Calculated properties

| formula | space group | case | functional | remark | result |
|---|---|---|---|---|---|
| single Na impurity atom in low-density glassy SiO₂ | - | mean over cells' lowest sites | DD-PBE0 on r2SCAN geometries | not checked against measurements; the glass is a bond-switching model; charge or spin leaves the guest in some cells | (+1/0) donor level above the valence band 9.01 eV |
| Mo | Im3̄m, cubic | vacancy-mediated migration of nickel, on Mo's site, paired with a vacancy of Mo | optB86b-vdW on r2SCAN geometries | the same calculation in r2SCAN missed its lab check on differences between solutes | activation energy of diffusion with equilibrium vacancies 3.70 eV; Q at fixed vacancy concentration 0.80 eV |
| HCl adsorbed on Si-terminated TiSi(210) (axes b < c < a) | - | - | rev-vdW-DF2 | - | nearest surface Ti distance from adsorbate Cl 2.66 Å; length of the Cl–H bond in the adsorbed state 1.30 Å |
| reaction Rh(acac)* → Rh(CH3C(O)CHC(CH2)O)* + H* on Rh(211) | - | acac: acetylacetonate | optB88-vdW//rev-vdW-DF2 | this method puts whole depositions too far uphill | ΔE of reaction with adsorbates at infinite separation -0.50 eV |
| (bis(trimethylsilyl)amido)diethylindium adsorbed on hydroxylated α-Al2O3(0001), with 15.3 bridging OH per nm² | - | coverage 0.73 per nm², intact | r2SCAN+rVV10 | - | E_def(surface) 0.32 eV; energy cost of distorting the adsorbate from its free geometry to its adsorbed geometry 0.86 eV; interaction energy of the deformed adsorbate and surface -2.72 eV; nonlocal correlation contribution to the adsorption energy (dispersion) -0.94 eV |
| polar orthorhombic (Pca21) HfO2 with Sr on 3.12% of the cation sites and compensating vacancies on 1.56% of the O sites | - | (001) film at -1% biaxial strain, one quasi-random Hf31SrO63 cell | r2SCAN+rVV10 | not checked against measurements | tr(ε^S)/3 (static, relative) 20.2; through-thickness static dielectric constant at fixed strain 21.4; ε∞ (mean) 4.69; static dielectric tensor component ε11 at fixed strain, with 1 along the long axis a 18.2; static relative permittivity εr along the b axis at constant strain 21.0; static dielectric tensor component ε33 at fixed strain, with 3 along the polar axis c 21.4 |
| noncentrosymmetric orthorhombic Pca2₁ polymorph of ZrO₂ | - | clamped to the polar phase's (111) plane at +2% biaxial strain, in its own lowest orientation | DFT (PBEsol) | not checked against measurements | computed VBM–CBM gap 3.86 eV |
| NiCl₂* + H* -> NiCl* + HCl* on Ni/Si-terminated NiSi (111) | - | - | rev-vdW-DF2 | this method puts whole depositions too far uphill | ΔE of reaction with adsorbates at infinite separation 1.14 eV |
| the aqueous cleavage of the Si-N bond of Si(NHSiH3)(NH2)2-NH2 (a cluster model of silicon nitride) by F⁻ | - | 3 further explicit waters, etchant at 1 mol/L, associative path | ωB97M-V/SMD//B3LYP-D4 | this method missed its lab check; the change with temperature is unreliable; ωB97M-V's Si-N barriers are far below those from measured etch rates | effective activation Gibbs energy at 80 °C (maximum rise above the lowest preceding minimum, reactants included) 82.0 kJ mol⁻¹; log10 of the Eyring rate constant per bond (s⁻¹) at 80 °C and 1 M etchant 0.7 |
| isolated neutral Al–Ru atom pair | - | lowest electronic state found, relative to the separate atoms | scalar-relativistic ωB97M-V | not checked against measurements | interaction energy at a separation of 0.5 Å 1092.6 eV; interaction energy at a separation of 0.6 Å 618.5 eV; interaction energy at a separation of 0.7 Å 376.4 eV; interaction energy at a separation of 0.8 Å 237.0 eV; interaction energy at a separation of 0.9 Å 150.8 eV; interaction energy at a separation of 1 Å 94.83 eV |
| V_O defect in amorphous In-Ga-Zn oxide, In/Ga/Zn = 1/2/1 | - | mean over samples, Fermi level at the conduction band minimum, against ½O2 | r2SCAN meta-GGA | a learned potential made the glass; not checked against measurements | E_f + Em (lowest formation energy, long-range migration barrier), q = +2 3.68 eV |
| reaction Ir(C2H4)2(Cp)* → Ir(cyclo[CCHCHCHCH])(C2H4)2* + H* on Ir(111) | - | - | r2SCAN+rVV10//rev-vdW-DF2 | this method puts whole depositions too far uphill | ΔE of reaction with adsorbates at infinite separation -3.01 eV |
| Li₂MgTl | Fm3̄m, cubic | - | RPBE + Boltzmann transport with electron-phonon scattering | the same calculation in r2SCAN missed its lab check | resistivity due to electron-phonon scattering at 295 K 12.9 micro-ohm cm; electron mean free path at 295 K, ρλ/ρph 8.97 nm |
| 3-hexyne adsorbed on bare Co(0001) | - | coverage 0.68 per nm², intact | vdW-DF2 | - | minimum C-Co distance between adsorbate C and surface Co 2.10 Å |
| a-AlOF | - | reaction Al(py)* + 3 F* → Al vacancy + AlF3(py)(g) (py = pyridine) at a top Al atom (originally bonded to 4 F and 2 O), in a rebuilt form of the surface, 1.39 nm² cell | r2SCAN+rVV10 | not checked against measurements; a state may be metastable; one site of one small amorphous model | desorption energy (E_des) of the etch product 5.06 eV |
| the gas-phase ion-pair formation e⁻ + TeMe(SiH3) → Te(SiH3)⁻ + CH3⁺ + e⁻ | - | - | PBE0-D3(BJ)//ωB97X-D3(BJ) | not checked against measurements | thermodynamic threshold energy at 0 K 9.84 eV |
| amorphous indium zinc oxide with an atomic In:Zn ratio of 1:3 | - | O vacancy (charge +1; the missing O was bonded to 2 In and 2 Zn; nearest metals Zn at 1.8 Å, Zn at 2.3 Å, In at 2.4 Å, In at 2.6 Å and Zn at 2.8 Å) | LAK on r2SCAN geometries | not checked against measurements; a learned potential made the glass; it may ionize in a larger cell; this form is never the stable one in HSE06 | overall ESR hyperfine broadening from In, Ga and H nuclei (standard deviation σ) 27.7 mT; square root of the second central moment of the full EPR spectrum due to In, Ga and H hyperfine interactions without the nucleus contributing most 23.0 mT; spin delocalization (participation ratio, fraction of the ~150-atom cell) 0.079 |
| a 3-layer stack of InSe in AbbA BccB CaaC stacking | - | sites lettered from the bottom, anions in capitals, doped by two symmetric gates, carriers at 300 K, atoms held fixed, steps are vacuum above minus below, each extrapolated to the plane midway between the outermost atoms | DFT-LDA | the same calculation in r2SCAN+rVV10 missed its lab check | electrostatic potential step Δφ at a 2D electron density of 3×10¹³ cm⁻² -38.5 mV |
| OH on clean MgO(100) | - | coverage 0.71 per nm², intact | r2SCAN+rVV10 | - | Bader net charge on the adsorbed molecule or its fragments -0.49 e; VL shift upon adsorption 0.03 eV; absolute Hirshfeld spin moment of the adsorbate 0.48 μB |
| diamond cubic Si | Fd-3m | W on Si's site | r2SCAN meta-GGA | may be far off, from a poor partition | Bader charge on W for defect charge state q = 0 0.18 e; Bader charge on W for defect charge state q = -1 0.06 e |
| clean ruthenium (0001) surface | - | reaction Hf(NO3)4 → HfN4O12* (with its ring open) at a full inhibitor layer of aniline (bound by aniline → C6H6N* + ½ H2; 1.9 per nm²), 1.57 nm² cell | rev-vdW-DF2//r2SCAN+rVV10 | not checked against measurements | ΔE_rxn (separated reactants → adsorbed products) -4.34 eV |
| amorphous SiO₂ surface at a coverage of 4.1 OH per nm² | - | O atom (in C6H15O3Si; bonded to C and Si; accepting an H bond from O) of the adsorbed product of the step O-H* + Si(OEt)4 → O-Si(OEt)3* + EtOH, coverage 0.69 per nm² | r2SCAN ΔSCF on r2SCAN+rVV10 geometries | its lab check passed, but had no case like this; one small patch, and a learned potential made the glass; the surface is metastable, as it has a lower form; the product may have lower forms | oxygen 1s ionisation energy referred to the adsorbate-free surface's vacuum level after calibration against a single measured line 538.16 eV; O 1s core-level shift with respect to the substrate line -0.05 eV; initial-state term of ΔEB(O 1s) relative to the substrate line -0.03 eV; final-state (screening) contribution to the O 1s binding energy shift from the substrate line -0.02 eV |
| GaAs | F4̄3m, cubic | in tension along [210], other stresses relaxed | r2SCAN meta-GGA | - | interatomic distance of the most elongated Ga-As neighbor pair at 0% strain in tension 2.455 Å; interatomic distance of the most elongated Ga-As neighbor pair at 1% strain in tension 2.462 Å; interatomic distance of the most elongated Ga-As neighbor pair at 2.5% strain in tension 2.474 Å; interatomic distance of the most elongated Ga-As neighbor pair at 5% strain in tension 2.495 Å; interatomic distance of the most elongated Ga-As neighbor pair at 7.5% strain in tension 2.518 Å; interatomic distance of the most elongated Ga-As neighbor pair at 10% strain in tension 2.545 Å |
| FeSi-type PdAl | - | r2SCAN structure | r2SCAN + Boltzmann transport with a constant mean free path | this method missed its lab check | 295 K ordinary Hall coeff. (low field, − for electrons, + for holes) 7.16 ×10⁻¹⁰ m³/C |